Q: What does HSE give for BrH2I3Tl2 (Fmm2) (remark: without LO-TO splitting)?
A: The maximum zone-center phonon frequency (no LO-TO splitting) is 1554 cm-1.

Q: What does PET-OMat-S (machine-learned potential) give for ordered Ta0.5Nb0.5Pd5 (C2/m) (remark: without LO-TO splitting)?
A: The maximum zone-center phonon frequency (no LO-TO splitting) is 214 cm-1.

Q: What does GGA-PBEsol give for ClLuO4Sb2 (P4/mmm) ((100) biaxial strain, ε = +2.4%) (remark: without LO-TO splitting)?
A: The maximum zone-center phonon frequency (no LO-TO splitting) is 551 cm-1.

Q: What does r²SCAN give for AsGa3InN3 (P3m1) (remark: without LO-TO splitting)?
A: The maximum zone-center phonon frequency (no LO-TO splitting) is 709 cm-1.

Task: estimate the GGA-PBEsol result for LaScC (lanthanum scandium carbide) (Pmmn) (remark: without LO-TO splitting).
Answer: maximum zone-center phonon frequency (no LO-TO splitting) 442 cm-1

Task: estimate the HSE result for SrAg2PbGe (strontium silver lead germanide) (Imm2) (remark: without LO-TO splitting).
Answer: maximum zone-center phonon frequency (no LO-TO splitting) 200 cm-1

Task: estimate the GGA-PBEsol result for Ba2Ga3Si (barium gallium silicide) (P6/mmm) ((11-20) biaxial strain, ε∥ = -3%, ε⊥ = 0) (remark: without LO-TO splitting).
Answer: maximum zone-center phonon frequency (no LO-TO splitting) 348 cm-1

Task: estimate the HISS result for Ti2Se (titanium selenide) (P6_3/mmc) (remark: without LO-TO splitting).
Answer: maximum zone-center phonon frequency (no LO-TO splitting) 360 cm-1

Q: What does SevenNet-l3i5 (machine-learned potential) give for W3Ta intermetallic (Ama2) (remark: without LO-TO splitting)?
A: The maximum zone-center phonon frequency (no LO-TO splitting) is 217 cm-1.

Task: estimate the HSE result for TaVAu6 (Cmmm) (remark: without LO-TO splitting).
Answer: maximum zone-center phonon frequency (no LO-TO splitting) 184 cm-1

Q: What does r²SCAN give for Cu2HgZrSe2Te2 (Fmm2) (remark: without LO-TO splitting)?
A: The maximum zone-center phonon frequency (no LO-TO splitting) is 256 cm-1.

Q: What does GGA-PBEsol give for YCo2P2 (I4/mmm) (-1.6% biaxial strain in the (100) plane) (remark: without LO-TO splitting)?
A: The maximum zone-center phonon frequency (no LO-TO splitting) is 428 cm-1.

Q: What does GGA-PBEsol give for Co2NbSi2 (cobalt niobium silicide) (I4/mmm) (remark: without LO-TO splitting)?
A: The maximum zone-center phonon frequency (no LO-TO splitting) is 563 cm-1.

Q: What does r²SCAN give for Hf2NbV5S12 (hafnium niobium vanadium sulfide) (P1) ((001) biaxial strain, ε = +1.2%) (remark: without LO-TO splitting)?
A: The maximum zone-center phonon frequency (no LO-TO splitting) is 424 cm-1.

Task: estimate the GGA-PBEsol result for BaCaAs2 (P-6m2) (-2% uniaxial strain along [1-100]) (remark: without LO-TO splitting).
Answer: maximum zone-center phonon frequency (no LO-TO splitting) 223 cm-1

Q: What does r²SCAN give for HfZrGa intermetallic (P4/nmm) (remark: without LO-TO splitting)?
A: The maximum zone-center phonon frequency (no LO-TO splitting) is 201 cm-1.

Task: estimate the GGA-PBEsol result for TaAu5 intermetallic (P-62m) (remark: without LO-TO splitting).
Answer: maximum zone-center phonon frequency (no LO-TO splitting) 158 cm-1

Q: What does HSE give for ZrAuGe2 (zirconium gold germanide) (P4/mmm) (remark: without LO-TO splitting)?
A: The maximum zone-center phonon frequency (no LO-TO splitting) is 214 cm-1.

Task: estimate the HSE result for ordered Hf0.75Ti0.25C (Pm-3m) (remark: without LO-TO splitting).
Answer: maximum zone-center phonon frequency (no LO-TO splitting) 626 cm-1

Q: What does PET-OMat-S (machine-learned potential) give for La2AgCu3 (Pmm2) (remark: without LO-TO splitting)?
A: The maximum zone-center phonon frequency (no LO-TO splitting) is 180 cm-1.

Task: estimate the GGA-PBEsol result for Ag5Cu (Pmmm) (remark: without LO-TO splitting).
Answer: maximum zone-center phonon frequency (no LO-TO splitting) 186 cm-1

Q: What does r²SCAN give for CsScS2 (cesium scandium sulfide) (R-3m) (remark: without LO-TO splitting)?
A: The maximum zone-center phonon frequency (no LO-TO splitting) is 324 cm-1.

Task: estimate the PET-OMAD-S (machine-learned potential) result for MgCdZn2S4 (magnesium cadmium zinc sulfide) (P-42m) ((001) biaxial strain, ε∥ = +2%, ε⊥ = 0) (remark: without LO-TO splitting).
Answer: maximum zone-center phonon frequency (no LO-TO splitting) 329 cm-1

Q: What does PET-OMAD-S (machine-learned potential) give for Nb2Ru intermetallic (P-3m1) (at p = 2 GPa) (remark: without LO-TO splitting)?
A: The maximum zone-center phonon frequency (no LO-TO splitting) is 238 cm-1.